Crystal & Space group & Theory & Result \\
\hline
PdZnAl & I4mm & r²SCAN & interband ε2 (3 eV) 12; interband ε2 (5 eV) 7.6 \\
Ni5Al3Ge2 & Cmcm & r²SCAN & interband ε2 (0.5 eV) 48; interband ε2 (0.75 eV) 37; interband ε2 (1 eV) 34; interband ε2 (1.25 eV) 22; interband ε2 (1.5 eV) 17; interband ε2 (2 eV) 13 \\
Cu9Ti & C2/m, no. 12 & r²SCAN & interband ε2 (3 eV) 11; interband ε2 (5 eV) 5.9 \\
Al2CuRh4Sc & P4/mmm, no. 123 & r²SCAN & interband ε2 (3 eV) 12; interband ε2 (5 eV) 9.3 \\
AlAu4SnZn2 & R-3m, no. 166 & r²SCAN & interband ε2 (3 eV) 6.2; interband ε2 (5 eV) 3.8 \\
HfTa2Ga2 & P4/mbm & r²SCAN & interband ε2 (3 eV) 14; interband ε2 (5 eV) 11 \\
Cu4P5Y2 & I4/mmm, no. 139 & r²SCAN & interband ε2 (3 eV) 8.1; interband ε2 (5 eV) 9.4 \\
ZrAuAl & P-6m2 & r²SCAN & interband ε2 (3 eV) 12; interband ε2 (5 eV) 9.4 \\
Sc2Cu2Bi & P4/mbm & r²SCAN & interband ε2 (3 eV) 15; interband ε2 (5 eV) 7.3 \\
Hf3P2 & Pnma, no. 62 & r²SCAN & interband ε2 (3 eV) 12; interband ε2 (5 eV) 10 \\
CuPdSc & Cmcm, no. 63 & r²SCAN & interband ε2 (0.5 eV) 95; interband ε2 (0.75 eV) 42; interband ε2 (1 eV) 22; interband ε2 (1.25 eV) 17; interband ε2 (1.5 eV) 14; interband ε2 (2 eV) 11 \\
IrRh4Zn5 & P4/mmm, no. 123 & r²SCAN & interband ε2 (3 eV) 12; interband ε2 (5 eV) 4.5 \\
O5PTe & Pnma, no. 62 & r²SCAN & interband ε2 (3 eV) 0.60; interband ε2 (5 eV) 1.9 \\
BaBi3 & Pm-3m, no. 221 & r2SCAN+rVV10 & interband ε2 (0.5 eV) 73; interband ε2 (0.75 eV) 59; interband ε2 (1 eV) 42; interband ε2 (1.25 eV) 37; interband ε2 (1.5 eV) 25; interband ε2 (2 eV) 14 \\
LaRuSrY2 & P4/mmm, no. 123 & r²SCAN & interband ε2 (0.5 eV) 58; interband ε2 (0.75 eV) 38; interband ε2 (1 eV) 29; interband ε2 (1.25 eV) 22; interband ε2 (1.5 eV) 19; interband ε2 (2 eV) 12 \\
CEr5Si3 & P63/mcm, no. 193 & r²SCAN & interband ε2 (3 eV) 13; interband ε2 (5 eV) 8.0 \\
La2CoPtN & P4/mmm & r²SCAN & interband ε2 (0.5 eV) 33; interband ε2 (0.75 eV) 31; interband ε2 (1 eV) 30; interband ε2 (1.25 eV) 28; interband ε2 (1.5 eV) 17; interband ε2 (2 eV) 16 \\
NbPd2Ti3 & P4/mmm, no. 123 & r²SCAN & interband ε2 (0.5 eV) 77; interband ε2 (0.75 eV) 67; interband ε2 (1 eV) 54; interband ε2 (1.25 eV) 36; interband ε2 (1.5 eV) 33; interband ε2 (2 eV) 16 \\
Ba2Cu5Ga4 & Fmmm & r²SCAN & interband ε2 (3 eV) 11; interband ε2 (5 eV) 5.4 \\
La3NRhTe & P21/m, no. 11 & r2SCAN+rVV10 & interband ε2 (0.5 eV) 6.0; interband ε2 (0.75 eV) 9.4; interband ε2 (1 eV) 5.0; interband ε2 (1.25 eV) 6.3; interband ε2 (1.5 eV) 6.1; interband ε2 (2 eV) 7.2 \\
C2TeY4 & R-3m, no. 166 & r2SCAN+rVV10 & interband ε2 (3 eV) 7.1; interband ε2 (5 eV) 7.1 \\
AsSeY2 & I41/amd, no. 141 & r²SCAN & interband ε2 (3 eV) 5.7; interband ε2 (5 eV) 7.9 \\
La2Pd4Sn3 & Cmce & r²SCAN & interband ε2 (0.5 eV) 66; interband ε2 (0.75 eV) 48; interband ε2 (1 eV) 39; interband ε2 (1.25 eV) 30; interband ε2 (1.5 eV) 23; interband ε2 (2 eV) 15 \\
InNSc2 & P63/mmc, no. 194 & r²SCAN & interband ε2 (3 eV) 9.8; interband ε2 (5 eV) 8.2 \\